Computed values

hBN with C on B(-1,0) B(0,0) B(1,0) B(1,1) N(-1,-1) N(0,-1) N(1,0) and Be on B(0,1) at (+1, +2)% strain by ΔSCF with r2SCAN => triplet above the ground state 2.47 eV